compound & space group & case & functional & binding energy of the lowest direct exciton [eV] & energy of the lowest bright exciton [eV] & onset of strong absorption (10 per μm) [eV] & reflectance at 589 nm [%] & refractive index at 589 nm \\
\hline
rhombohedral SiNH6F & R3m, no. 160 & under 0.5 GPa pressure & HSE06+BSE & 1.190 & 5.724 & 5.685 & 6.012 & 1.650 \\